Simulation summary

aqueous [Zr(NH3)(OH)4(H2O)] (distorted octahedral, singlet) was studied in B3LYP-D4/C-PCM with no outer waters, where its Zr-NH3 coordination bond length equals 2.433 Å, its length of the shortest Zr–OH bond equals 2.023 Å, its longest Zr–OH bond length equals 2.039 Å and its distance between zirconium and the coordinated water oxygen equals 2.382 Å.